DFT results

crystal  case  method  remark  solute-induced increase in specific grain boundary resistance [fΩ m²]  specific resistance [fΩ m²]  mean electron reflectivity seen from the (3 -4 0) grain [%]  mean electron reflectivity seen from the (2 -11 10) grain [%]  G/A (Landauer) [×10¹⁵ S/m²]
Σ75 52.2° asymmetric (3 -4 0)/(2 -11 10) GB in fcc Rh with segregated O  lowest-energy decoration found, 5.54 solute atoms per nm²  r2SCAN + Landauer transport  this method missed its lab check on pure metals' clean boundaries; the solute changed the boundary's structure  0.124  0.538  55.8  55.4  1.033